DFT results

HSE06@PBE gives a sheet of Sn3GeS4 (remark: doubtful) an electron affinity of 3.3 eV.
PBE+rVV10L predicts that a sheet of PtZrTiS6 has an electron affinity of 5.2 eV.
PBEsol gives a free-standing 2D crystal of InS (uniaxial strain of +2.4% parallel to the shortest primitive vector) an electron affinity of 4.6 eV.
PBE predicts that a sheet of NbWReS6 has an electron affinity of 4.4 eV.
HSE06@PBE predicts that a free-standing 2D crystal of MoSSe (remark: doubtful) has an electron affinity of 3.9 eV.
HSE06@PBE predicts that a sheet of SnS2 has an electron affinity of 5.0 eV.
PBEsol predicts that a free-standing 2D crystal of HfPtSSe<sub>3</sub> (remark: doubtful) has an electron affinity of 4.8 eV.
rSCAN gives a sheet of V2MoO8 (remark: doubtful) an electron affinity of 7.3 eV.
HSE06@PBE gives a free-standing 2D crystal of ordered Hg<sub>0.5</sub>Zn<sub>0.5</sub>I<sub>2</sub> an electron affinity of 4.6 eV.
PBE predicts that a free-standing 2D crystal of Sn<sub>3</sub>GeSSe<sub>7</sub> (strained +1% along both in-plane axes) (remark: doubtful) has an electron affinity of 5.5 eV.
vdW-DF-C09 gives a free-standing 2D crystal of ZnI<sub>2</sub> an electron affinity of 2.7 eV.
HSE06@PBE predicts that a free-standing 2D crystal of PbSb<sub>2</sub>Te<sub>4</sub> has an electron affinity of 4.2 eV.
PBEsol predicts that a free-standing 2D crystal of Li<sub>4</sub>OI<sub>2</sub> (strained +2.25% along both in-plane axes) has an electron affinity of 1.7 eV.
PBEsol gives a free-standing 2D crystal of WSSe (remark: doubtful) an electron affinity of 3.3 eV.
HSE06@PBE predicts that a free-standing 2D crystal of MoS<sub>2</sub> (strained -1.6% along both in-plane axes) has an electron affinity of 3.6 eV.
PBEsol predicts that a free-standing 2D crystal of ZrSeTe (remark: doubtful) has an electron affinity of 5.4 eV.